Computed values

InGaZnO4 in a low-density amorphous state at 5.24 g/cm³, O atom (bonded to 3 In; 3.56 Å from the defect) at an O vacancy (charge +2; the missing O was bonded to 1 In, 1 Ga and 2 Zn; nearest metals In at 2.3 Å, Zn at 2.4 Å, Zn at 2.5 Å, Ga at 2.8 Å and Zn at 3.4 Å) by DFT (r2SCAN) (remark: not checked against measurements; a learned potential made the glass; without the cell's charged background, about 0.2 eV higher per unit of positive charge; with the core hole its sign may differ) => O 1s binding energy shift in the initial-state approximation, relative to the O mean in the pristine film 0.39 eV, initial-state oxygen 1s core-electron binding energy minus that of the same atom without the defect 0.16 eV